vdW-DF2 run on Nb4SbSe8 [F-43m], (001) surface plane, 15.8 Å thick layer (remark: doubtful: it includes the strain energy of another functional's geometry) finished: surface energy γ = 0.19 J/m2
ωB97X run on BaSr2GaO4F [I4/mcm] finished: calculated width of the largest electronic gap close to E_F = 10.84 eV, calculated gap between the highest occupied and lowest unoccupied levels = 10.84 eV
r2SCAN meta-GGA run on Pd4BiP [Cm] finished: formation energy per atom = -0.33 eV per atom
vdW-DF3-opt1 run on Sc4Ir2PdZn [R-3m], neutral Pd_Zn center, 32 atoms/cell finished: mean density of states in a window of roughly ±0.4 eV centred on E_F = 0.571 states/eV per atom
BEEF-vdW run on Hf6Re2WPt3 [Cmmm] finished: mean density of states in a window of roughly ±0.4 eV centred on E_F = 0.556 states/eV per atom, ΔE_mix vs. P4/mmm Hf2RePt and P4/mmm Hf2WPt = -1.693 meV per atom
HSE06 hybrid DFT run on La5Y3S8 [R-3m], Ba_La center (site 1 of 3), on 1 of 10 sublattice sites finished: substitution energy E_sub = 0.84 eV
HSEsol run on Sc2TaNbO8 [P2], neutral v_O center (site 4 of 4), 24 atoms/cell finished: calculated width of the largest electronic gap close to E_F = 3.473 eV, calculated gap between the highest occupied and lowest unoccupied levels = 1.622 eV
DFT-LDA run on Hf2Zr3N4 [P-3m1], (10-11) surface plane, 5.4 Å thick layer (remark: doubtful: it includes the strain energy of another functional's geometry) finished: surface energy γ = 2.63 J/m2
DFT (PBEsol) run on NbSi2C3 [Imm2] finished: θ_D from the mean sound velocity = 645.9 K
SevenNet-0 (machine-learned potential) run on Fe4Se3S3 [R32] finished: formation energy per atom = -0.34 eV per atom
DFT-LDA run on Sr2TeBr2 [P-3m1], neutral v_Br center, 30-atom supercell, referenced to the pure elements (remark: doubtful: it includes the strain energy of another functional's geometry) finished: energy of formation = 4.41 eV
AM05 run on RuCo2Ni2 [C2/m], (100) surface plane, 3.6 Å thick layer finished: calculated band gap = 0.00 eV
HSE06 hybrid DFT run on Ga2AsBi [I-42d], (110) surface, 6.4 Å film finished: calculated band gap = 0.42 eV
HSE06 hybrid DFT run on MgCd2S3 [P-3m1] finished: calculated band gap = 1.91 eV
SCAN run on AlB2PAs2 [Imm2], (100) surface plane, 8.8 Å thick layer (remark: doubtful: it includes the strain energy of another functional's geometry) finished: surface energy γ = 1.12 J/m2
optB88-vdW run on HfSbSe4 [C2/m], sheet, 4 layers finished: energy of cleavage = 0.38 J/m2
MACE-MPA-0 (machine-learned potential) run on SrTaNO2 [Pm], neutral v_O center (site 2 of 6), 30-atom supercell, referenced to the pure elements finished: energy of formation = 6.00 eV
HSE06 hybrid DFT run on Ba2MgSn6 [P-3m1], (10-10) surface plane, 12.0 Å thick layer finished: vacuum work function = 2.86 eV
r2SCAN+rVV10 run on Co5Se8 [I-4m2] finished: mean density of states in a window of roughly ±0.4 eV centred on E_F = 0.554 states/eV per atom
HSE06 hybrid DFT run on RuRhCoAl [P3m1], neutral N_i center, 36 atoms/cell finished: total spin moment per cell = 26.81 μB, maximum local spin moment = 2.393 μB
MACE-MPA-0 (machine-learned potential) run on Pu2Pt [Pnma], (001) surface plane, 18.4 Å thick layer finished: surface energy γ = 0.96 J/m2
SG4 run on Hf2Sn3Se10 [C2/m], sheet, 1 layer finished: vacuum work function = 5.81 eV
r2SCAN meta-GGA run on YTa7Se4 [C2/m], near configuration (remark: doubtful: it includes the strain energy of another functional's geometry) finished: pairwise interaction energy ΔE_int (positive = repulsive) = -0.261 eV
r2SCAN meta-GGA run on Rb2MgZnF6 [P4/mmm], B substituting for Zn, 1 in 4 finished: doped-site bond distance d_avg, averaged over the 6 nearest neighbours = 1.905 Å, volumetric strain based on volume per atom = 3.936 %
r2SCAN+rVV10 run on Ba3CrN3 [P63/m], (0001) surface plane, 13.5 Å thick layer finished: vacuum work function = 2.29 eV
rVV10 run on W2S3Te [P2/m], two-dimensional (2D) nanosheet, 1-layer (remark: doubtful) finished: hole effective mass (harmonic mean over directions) = 3.398 m_0
r2SCAN+rVV10 run on TaIrZn2 [F-43m], Ni_Zn center (next to 4 Ir and 4 Zn), on 1 of 16 sublattice sites finished: substitution energy E_sub = 0.98 eV
rVV10 run on Pd2Se3 [Cmcm], two-dimensional (2D) nanosheet, 1-layer finished: CBM depth below vacuum = 4.54 eV
r2SCAN meta-GGA run on SrNi2Ge2 [I4/mmm] finished: mean density of states in a window of roughly ±0.2 eV centred on E_F = 0.583 states/eV per atom
DD-RSH-CAM run on InCdGaF6 [P312], neutral F vacancy, 27-atom cell finished: calculated width of the largest electronic gap close to E_F = 3.426 eV, calculated gap between the highest occupied and lowest unoccupied levels = 2.722 eV, total spin moment per cell = 1 μB, maximum local spin moment = 0.124 μB
r2SCAN+SOC run on CdHgS2 [I-42d], (110) surface plane, 8.3 Å thick layer finished: CBM depth below vacuum = 4.51 eV
DFT (PBEsol) run on LaSc2AlO6 [R3] finished: average ε_∞ = 4.747, mean long-wavelength refractive index = 2.179, double refraction (n_e − n_o) = -0.129